DFT results

[LDA] LiSe8 in P-1: ΔEf = -0.06 eV atom⁻¹
[HSE06] YTiNb2Ge2 in P4mm: ΔEf = -0.61 eV atom⁻¹
[r2SCAN] Li2CdGeS2Se2 in C2: ΔEf = -0.95 eV atom⁻¹
[r2SCAN] Li2AgAsS4 in I-42m: ΔEf = -0.71 eV atom⁻¹
[r2SCAN] Sc2Pd2Zn in Immm: ΔEf = -0.78 eV atom⁻¹
[optB88-vdW] ScIn2 in P6/mmm (remark: doubtful: it includes the strain energy of another functional's geometry): ΔEf = -0.27 eV atom⁻¹
[HSE06] Hf2GaP in P63/mmc: ΔEf = -0.92 eV atom⁻¹
[r2SCAN] La4Cd3Ga in R-3m: ΔEf = -0.43 eV atom⁻¹
[HSE06] Sc2PdCu in P4/mmm: ΔEf = -0.66 eV atom⁻¹
[r2SCAN] CaCdSn2P4 in I-4: ΔEf = -0.35 eV atom⁻¹
[AM05] Rb2GeClBr3 in Immm: ΔEf = -1.34 eV atom⁻¹
[optB86b-vdW] Y3InS in Pm-3m: ΔEf = -1.00 eV atom⁻¹
[RPA@r2SCAN] TaPd2 in I4/mmm: ΔEf = -0.49 eV atom⁻¹
[HSE06] PtRhCuAl3 in I4/mmm: ΔEf = -0.89 eV atom⁻¹
[rVV10] WTe2O8 in P-3m1: ΔEf = -1.18 eV atom⁻¹
[HSE06] AgInSb in P4/nmm (remark: doubtful: it includes the strain energy of another functional's geometry): ΔEf = 0.06 eV atom⁻¹
[HSE06] spinel magnesium indium selenide: ΔEf = -0.85 eV atom⁻¹
[rVV10] H2InBr5 in P1: ΔEf = -0.69 eV atom⁻¹
[PBEsol] Y2AgAu in Fm-3m: ΔEf = -0.61 eV atom⁻¹
[RPA@r2SCAN] TiMoSi2 in Immm (remark: doubtful: it includes the strain energy of another functional's geometry): ΔEf = -0.28 eV atom⁻¹
[HSE06] Ti4Ga3 in P6/mmm: ΔEf = -0.47 eV atom⁻¹
[WC] Ti6N in P-31m (remark: doubtful: it includes the strain energy of another functional's geometry): ΔEf = -0.58 eV atom⁻¹
[vdW-DF3-opt1] Ba4ZnCd in Cmmm: ΔEf = -0.21 eV atom⁻¹
[vdW-DF2] Ba2CdSbO6 in Fm-3m: ΔEf = -2.14 eV atom⁻¹
[LDA] Ca2HgCuP2 in P-6m2: ΔEf = -0.72 eV atom⁻¹
[rSCAN] CaYAsS in R3m (remark: doubtful: it includes the strain energy of another functional's geometry): ΔEf = -2.05 eV atom⁻¹
[PBEsol] YAuAgIn in F-43m: ΔEf = -0.59 eV atom⁻¹
[r2SCAN] TiV3Ru4 in Im-3m: ΔEf = -0.44 eV atom⁻¹
[PBEsol] NaBiSe2 in R3m: ΔEf = -0.70 eV atom⁻¹
[LDA] HgIn2PbCl4 in C2/m: ΔEf = -0.94 eV atom⁻¹
[SOGGA] NbTaCN in P31m (remark: doubtful: it includes the strain energy of another functional's geometry): ΔEf = -0.78 eV atom⁻¹
[MACE-MPA-0 (machine-learned potential)] Pt2CuGa in P4/mmm: ΔEf = -0.49 eV atom⁻¹